First-principles data

## Na6MgSe3S (P63mc), gap: HSE06, wavelength: 589, thickness: 500
r²SCAN+rVV10 with independent particles and HSE06's gap results
independent-particle electronic dielectric constant: 3.85

## Ba2IrH5 (Cc), gap: HSE06, wavelength: 589, thickness: 500
r²SCAN with independent particles and HSE06's gap results
independent-particle electronic dielectric constant: 6.51

## LuAgF4 (I4/mcm), gap: HSE06, wavelength: 589, thickness: 500
r²SCAN with independent particles and HSE06's gap results
independent-particle electronic dielectric constant: 2.59

## HfTi2N3Br3 (Pmmn), gap: HSE06, wavelength: 589, thickness: 500
r²SCAN+D3 with independent particles and HSE06's gap results
independent-particle electronic dielectric constant: 6.45

## LaTeI (P21/c), gap: HSE06, wavelength: 589, thickness: 500
r²SCAN+D4 with independent particles and HSE06's gap results
independent-particle electronic dielectric constant: 6.38

## alpha-LaB3O6, gap: HSE06, wavelength: 589, thickness: 500
r²SCAN with independent particles and HSE06's gap results
independent-particle electronic dielectric constant: 2.91

## NbOCl2 (P21/c), gap: HSE06, wavelength: 589, thickness: 500
r²SCAN+rVV10 with independent particles and HSE06's gap results
independent-particle electronic dielectric constant: 5.21

## CdSnSeBr2 (Cmcm), gap: G0W0, wavelength: 589, thickness: 500
r²SCAN+rVV10 with independent particles and G0W0's gap results
independent-particle electronic dielectric constant: 5.76

## BaSrP2Se6 (P21), gap: HSE06, wavelength: 589, thickness: 500
r²SCAN+rVV10 with independent particles and HSE06's gap results
independent-particle electronic dielectric constant: 5.94

## La2SeS2 (Pnma), gap: HSE06, wavelength: 589, thickness: 500
r²SCAN+D4 with independent particles and HSE06's gap results
independent-particle electronic dielectric constant: 7.07

## KPd3Br7 (R3), gap: HSE06, wavelength: 589, thickness: 500
r²SCAN+rVV10 with independent particles and HSE06's gap results
independent-particle electronic dielectric constant: 6.39

## LiPbF3 (P63), gap: HSE06, wavelength: 589, thickness: 500
r²SCAN+rVV10 with independent particles and HSE06's gap results
independent-particle electronic dielectric constant: 3.14

## MnUF6 (Fm-3m), gap: HSE06, wavelength: 589, thickness: 500
r²SCAN+U with independent particles and HSE06's gap results
independent-particle electronic dielectric constant: 2.07

## Ni7O8 (Fm-3m), gap: HSE06, wavelength: 589, thickness: 500
r²SCAN+U with independent particles and HSE06's gap results
independent-particle electronic dielectric constant: 5.49

## TiSnSe3 (Pnma), gap: HSE06, wavelength: 589, thickness: 500
r²SCAN+rVV10 with independent particles and HSE06's gap results
independent-particle electronic dielectric constant: 14.52

## LiLaP2Se6 (R3), gap: HSE06, wavelength: 589, thickness: 500
r²SCAN+D4 with independent particles and HSE06's gap results
independent-particle electronic dielectric constant: 6.48